Simulation summary

Within one-shot HSE06 on r²SCAN+rVV10 orbitals and geometries, a free-standing (100) slab of tetragonal (P42/nmc) Hf₀.₅Zr₀.₅O₂ with 8 cation layers (indexed on a 3.6 × 3.6 × 5.2 Å cell, Hf and Zr in alternate planes, with 1 HCl taken up on each face per 37 Å² cell) (remark: not checked against measurements; sensitive to the arrangement of H; the k-mesh can miss a band edge) is found to have a mean IE of the two faces of 8.71 eV, an electron affinity χ (two-surface average) of 2.96 eV and a theoretical Eg (counting any surface states) of 5.75 eV.